Simulation summary

Calculations on LaCuPb [P6<sub>3</sub>mc, #186] (biaxial ε<sub>∥</sub> = -1.5%, (10-10) plane) with HSE06 yield a calculated energy gap of 0.00 eV.